When a silicon dopant on an yttrium site in cubic Y<sub>2</sub>O<sub>3</sub> [Ia-3, cubic] (on the Y site with 6 O neighbours at a mean 2.28 Å, net spin 0 μB at charge +1 and 1 μB at charge 0) is calculated with DD-r²SCAN (remark: one charge is never the lowest (negative U); such values missed their lab check), the vertical emission energy if radiative (electron capture at charge +1) is 0.08 eV and the vertical photoionization energy (electron release from charge 0) is 2.38 eV.

We ran r²SCAN+rVV10 on Re_4 on clean rutile TiO<sub>2</sub>(110) (lowest flat-lying form) (remark: depends on the slab's thickness) and found that its shortest Re-Re distance within the cluster is 2.27 Å, its shortest distance to a surface O atom is 1.96 Å, its net Bader charge on the cluster is 1.73 e, its net Hirshfeld spin moment on the cluster is 0.8 μB and its adhesion energy against the free cluster frozen in this shape (positive if bound) is 8.44 eV.

When the band of the C-H stretch of CH3 bonded to three Ru (the higher in wavenumber of 2 such; one mode per cell) at the reacting site after the step AlMe3 → AlMe2* + Me* on Ru(0001), with a quarter layer of O in hcp hollows (2×2) (1.0 nm² cell) is calculated with rev-vdW-DF2 (remark: such values missed their lab check in r2SCAN+rVV10; the product may have lower forms), the harmonic wavenumber is 2920 cm-1.

When Nb on Hf's site next to Sn on Hf's site in monoclinic HfO2 [P21/c] (charge 0, spin 1/2, about C1 symmetry, nucleus: Nb with 7 O at 1.98 to 2.27 Å, part of the defect and with the most spin) is calculated with PBEsol on HSE06 geometries (remark: transition-metal guests' couplings missed their lab check; the orbital term is left out, and may be large), the axial ⁹³Nb hyperfine coupling b (A∥ = a + 2b) is 91.4 MHz.